PbGe₃Se₄ (space group Pm, #6) | DD-r2SCANH with spin-orbit coupling | excess of the least direct gap over the band gap by DD-r2SCANH: 0.43 eV
GdB2O4F (space group P21/c) | r²SCAN | volume: 10 Å³ per atom